According to ωB97M-V//ωB97X-D3(BJ), the gas-phase dissociation ZnMePh → ZnMe + Ph (remark: not checked against measurements) has a bond dissociation energy at 0 K of 3.57 eV.

According to r2SCAN-D4//ωB97X-D3(BJ), the gas-phase dissociation SF2Cl → SF2 + Cl (remark: not checked against measurements) has a bond dissociation energy at 0 K of 1.58 eV.

At the ωB97M-V//ωB97X-D3(BJ) level, the removal of one hydrogen atom from an isolated TaHF2 molecule to leave TaF2 (remark: not checked against measurements; a ground state's spin is unsure) shows a bond dissociation energy at 0 K of 3.24 eV.

At the CCSD(T)//ωB97X-D3(BJ) level, the gas-phase dissociation RuCpH → RuCp + H (remark: not checked against measurements; some of this molecule's thresholds have a large triples correction) shows a bond dissociation energy at 0 K of 3.29 eV.

At the r2SCAN-D4//ωB97X-D3(BJ) level, the gas-phase dissociation WF5(NHtBu) → WF4(NHtBu) + F (remark: not checked against measurements) shows a bond dissociation energy at 0 K of 4.71 eV.

According to r2SCAN-D4//ωB97X-D3(BJ), the removal of one hydrogen atom from an isolated SiHI molecule to leave SiI (remark: not checked against measurements) has a bond dissociation energy at 0 K of 2.91 eV.

According to PBE0-D3(BJ)//ωB97X-D3(BJ), the removal of one fluorine atom from an isolated InOF molecule to leave InO (remark: not checked against measurements) has a bond dissociation energy at 0 K of 3.82 eV.

According to ωB97M-V//ωB97X-D3(BJ), the removal of one fluorine atom from an isolated WFCl molecule to leave WCl (remark: not checked against measurements; includes a large, rough spin-orbit shift; a ground state's spin is unsure) has a bond dissociation energy at 0 K of 6.24 eV.